{"formula": "orthorhombic Pb3ZrTi2O9", "sg": "Cmmm, #65", "case": "4.5 GPa", "xc": "LDA+U", "calculated Eg (direct) [eV]": 2.455}